First-principles data

Q: What does r2SCAN meta-GGA give for C on Si's site with added F near the interface of nitrided SiO2 on the polar faces of 4H-SiC (5.8 Å into the 4H-SiC from interface 1, the Si face, (0001), of 4H-SiC against nitrided SiO2) (remark: one site in one model; shallow levels aren't counted)?
A: The stable charge with the Fermi level at the VBM of 4H-SiC is 1 e and the stable charge with the Fermi level at the CBM of 4H-SiC is -1 e.